Calculations on Si on an Al site at the Σ7 (321)[-111] symmetric tilt grain boundary of CsCl-structured NiAl (solute on the Al site 0.5 Å away from the interface plane, boundary area of 0.92 nm² per solute atom) with DFT (r2SCAN) (remark: not checked against measurements) yield a segregation energy from a substitutional site in bulk NiAl (negative if bound) of -0.21 eV.